LaIrSi3 [I4mm], dilute Al solute; r²SCAN; ΔH_sol(Al on Si site): -0.51 eV; heat of solution of aluminum on the silicon sublattice at the solubility limit: -0.04 eV; relaxation volume of Al on the Si site: 3.0 Å3